## TiTaCu in No. 129, under 6 GPa pressure
DFT-r2SCAN results
DOS near EF (about ±0.2 eV): 0.864 states/eV per atom

## La₂AuGe in No. 38, fixed La₂RhGe cell
DFT-HSE06 results
DOS near EF (about ±0.2 eV): 0.569 states/eV per atom
average Fermi velocity: 4.018 10⁵ m/s

## Zr4RhGa in I422
vdW-DF-C09 results
DOS near EF (about ±0.2 eV): 0.879 states/eV per atom

## LaPd2Ga in R-3m, on the lattice of LaPd2Sn
DFT-PBEsol results
DOS near EF (about ±0.2 eV): 0.553 states/eV per atom
average Fermi velocity: 5.424 10⁵ m/s
direction-averaged Drude plasma frequency: 5.070 eV
basal-plane Drude plasma energy ħω_p: 5.770 eV
ħω_p,c: 3.243 eV
ρ × λ (directional average): 12.54 10⁻¹⁶ Ω m²

## Zr₃W in No. 223
DFT (LDA) results
DOS near EF (about ±0.2 eV): 1.330 states/eV per atom

## Mn in No. 166, under 10 GPa pressure
WC results
DOS near EF (about ±0.2 eV): 1.345 states/eV per atom
average Fermi velocity: 3.038 10⁵ m/s

## YScAl₄ in No. 216
SOGGA results
DOS near EF (about ±0.2 eV): 0.637 states/eV per atom
Voigt–Reuss–Hill shear modulus: 69.60 GPa
E_VRH: 165.8 GPa
second-order elastic constant C11: 189.6 GPa
second-order elastic constant C12: 39.52 GPa
second-order elastic constant C44: 66.21 GPa

## Hf₂CoZnGe₂ in No. 156
DFT-HSE06 results
DOS near EF (about ±0.2 eV): 0.436 states/eV per atom

## TiIrPtAu in No. 47, fixed TiIrPtNi cell
optB88-vdW results
DOS near EF (about ±0.2 eV): 0.436 states/eV per atom
average Fermi velocity: 2.900 10⁵ m/s

## ordered LaZn₀.₅Cd₀.₅ in No. 25, fixed La₂ZnIn cell
DFT-HSE06 results
DOS near EF (about ±0.2 eV): 1.013 states/eV per atom
average Fermi velocity: 3.265 10⁵ m/s

## VCr in No. 221, fixed VMo cell
rSCAN results
remark: doubtful: the cells may be in different spin or electronic states, so their differences needn't come from the stated change
DOS near EF (about ±0.2 eV): 1.282 states/eV per atom
average Fermi velocity: 3.195 10⁵ m/s

## CuGeAsTe in R3m
vdW-DF3-opt2 results
DOS near EF (about ±0.2 eV): 0.305 states/eV per atom
average Fermi velocity: 4.489 10⁵ m/s